Simulation summary

## tetragonal ordered Hg0.5Cd0.5BeTe2 [I-4, tetragonal]
DFT-HSE06 results
calculated direct gap Eg^dir: 1.99 eV
calculated E_gap with SO coupling: 1.70 eV

## Cs2GaAlTe4 [C2]
HSEsol results
calculated direct gap Eg^dir: 2.64 eV
calculated E_gap with SO coupling: 2.36 eV
volumetric mass density: 4.53 g/cc
signed distance to the hull of all other phases (positive above): 16 meV/atom

## monoclinic GeTeO4 [P2_1/m, monoclinic]
DFT-HSE06 results
calculated direct gap Eg^dir: 5.08 eV

## KH4B5C2O8 [Pma2]
DFT-HSE06 results
calculated direct gap Eg^dir: 3.98 eV

## orthorhombic ScCsF4 [Pmmn, orthorhombic]
DFT-HSE06 results
calculated direct gap Eg^dir: 8.59 eV

## Mo2Te3Se [P21/m]
DFT-HSE06 results
calculated direct gap Eg^dir: 1.32 eV
calculated E_gap with SO coupling: 1.10 eV

## trigonal Sr12Na4K2O15 [P-3m1, trigonal]
DFT-HSE06 results
calculated direct gap Eg^dir: 2.09 eV

## monoclinic SiAsS [P2/m, monoclinic]
HSE06+D3 results
calculated direct gap Eg^dir: 1.69 eV
calculated E_gap with SO coupling: 1.41 eV
volumetric mass density: 3.34 g/cc
signed distance to the hull of all other phases (positive above): 77 meV/atom